DFT (PBEsol) run on Cu4InTb (#216), zinc at the copper position, 1 out of 16 finished: a-axis length = 7.157 angstrom, avg. dopant–NN distance (6 neighbors) = 2.532 angstrom, relative change in mean atomic volume = 0.995 %
DFT-LDA run on O6Ra2SnZr (#225), potassium at the radium position, 1 out of 8 (remark: doubtful: it includes the strain energy of another functional's geometry) finished: ΔE_sub = 4.2 eV
HSE03 run on HfLaN3Nb(100) (#11), 16.7 Å slab finished: theoretical band gap Eg = 0.0 eV
GAM run on AsScY(101) (#129), 14.4 Å slab finished: density of states N(E) averaged over approximately EF ± 0.2 eV = 1.084 states/eV per atom
r²SCAN+rVV10 run on GeO, freestanding sheet finished: theoretical largest eigenvalue gap in the neighborhood of the Fermi level = 3.228 eV, theoretical E_gap (HOMO-LUMO) = 3.228 eV
HLE16 run on FeO5Ti2 (#63) finished: maximum spin magnetic moment on a single atom = 3.692 μB
DFT (PBEsol) run on Ag8Al4Y (#12), indium at the aluminum position, 1 out of 8 finished: ΔE_sub = 0.6 eV
r2SCAN meta-GGA run on Ba2PdGa2 (C2/m) finished: density of states N(E) averaged over approximately EF ± 0.2 eV = 0.686 states/eV per atom
r2SCAN meta-GGA run on Cd2Zn25 (#1), pair in the middle configuration (remark: doubtful: the reference from which the result counts may be unsound) finished: pair interaction energy E_int (negative values indicate attraction) = -0.121 eV
HSE06 hybrid DFT run on Cd10SSe5Te4 (#1), arsenic at the tellurium position (site 1 of 4), 1 out of 8 (remark: doubtful: it includes the strain energy of another functional's geometry) finished: ΔE_sub = 1.7 eV
optB86b-vdW run on PtRh2Ru (#139) (remark: doubtful: it includes the strain energy of another functional's geometry) finished: ΔHf = 0.0 eV per atom
r2SCAN meta-GGA run on La4PS3 (#139) finished: crystal density = 5.426 g/cm³, mean NN distance = 2.954 angstrom, a-axis length = 5.934 angstrom, c = 11.87 angstrom, average distance from S to its 6 nearest neighbors = 2.971 angstrom